DFT results

MgZn2-type GdOs2, neutral Os vacancy (V_Os) (site 2 of 2), 36-atom simulation cell, Gd-rich chemical potentials
functional: r2SCAN
defect formation enthalpy ΔHf: 1.54 eV

Sn3Ge3Si (P1), neutral Ge on the Sn site (Ge_Sn) (site 1 of 6), 42-atom cell, chemical potentials of the pure elements
functional: r2SCAN
defect formation enthalpy ΔHf: -0.01 eV